{"compound": "β-Si3N4(0001) with 6.0 NH2 and 6.0 NH per nm²", "system": "surface N atom (bonded to 2 Si, and to Hf of the adsorbate; 1.5 Å below the adsorbate-free surface's top heavy atom) beside the adsorbed product of the step Hf-N-H* + TaCl5 → Hf-N-TaCl4* + HCl (earlier: HfCl4 binds at N-H and loses Cl as HCl, then NH3 replaces the grafted group's Cl with NH2, releasing HCl (three times)), coverage 0.67 per nm²", "method": "r²SCAN ΔSCF on r²SCAN+rVV10 geometries", "remark": "its lab check passed, but had no case like this; the product may have lower forms", "N 1s core-level binding energy (CLBE, from the surface's pre-adsorption vacuum level, aligned to one measured peak) [eV]": 399.71, "ΔBE(N 1s) vs. the substrate peak [eV]": -0.71, "initial-state contribution to the N 1s core-level shift relative to the substrate peak [eV]": -0.56, "N 1s final-state shift vs. the substrate line [eV]": -0.15}
{"compound": "bare AlN(10-10) surface", "system": "surface N atom (bonded to 3 Al, and to Hf of the adsorbate; 0.2 Å above the adsorbate-free surface's top heavy atom) beside the adsorbed product of the step Hf(NMe2)4 → Hf(NMe2)3* + NMe2*, at a coverage of 1.08/nm²", "method": "HSE06 ΔSCF on r²SCAN+rVV10 geometries", "remark": "its lab check passed, but had no case like this; the product may have lower forms", "N 1s core-level binding energy (CLBE, from the surface's pre-adsorption vacuum level, aligned to one measured peak) [eV]": 401.37, "ΔBE(N 1s) vs. the substrate peak [eV]": 0.25}
{"compound": "α-cristobalite SiO₂(101) with a surface NH₂ density of 4.9 nm⁻²", "system": "surface N atom (bonded to H and Si, and to Hf of the adsorbate; 0.4 Å below the adsorbate-free surface's top heavy atom) beside the adsorbed product of the step N-H* + HfCl4 → N-HfCl3* + HCl, at a coverage of 0.61/nm²", "method": "r²SCAN ΔSCF on r²SCAN+rVV10 geometries", "remark": "its lab check passed, but had no case like this; one of several forms of this termination; the surface is metastable, as it has a lower form; the product may have lower forms", "N 1s core-level binding energy (CLBE, from the surface's pre-adsorption vacuum level, aligned to one measured peak) [eV]": 401.43}
{"compound": "hydroxylated monoclinic HfO₂(-111) surface (2.3 terminal OH/nm², 2.3 bridging OH/nm²)", "system": "N atom (bonded to H and 2 C) of intact adsorbed imidazole, at a coverage of 0.76/nm²", "method": "r²SCAN ΔSCF on r²SCAN+rVV10 geometries", "remark": "its lab check passed, but had no case like this", "N 1s core-level binding energy (CLBE, from the surface's pre-adsorption vacuum level, aligned to one measured peak) [eV]": 407.09}
{"compound": "clean Ru(0001)", "system": "N atom (in C6H18N3Ti; bonded to 2 C and Ti) of the adsorbed product of the step Ti(NMe2)4 → Ti(NMe2)3* + NMe2*, at a coverage of 0.99/nm²", "method": "r²SCAN ΔSCF on r²SCAN+rVV10 geometries", "remark": "its lab check passed, but had no case like this; the product may have lower forms; the hole is probably overscreened in this small cell", "binding energy of the N 1s photoemission line (zero at the Fermi level, calibrated using one measured line) [eV]": 397.81}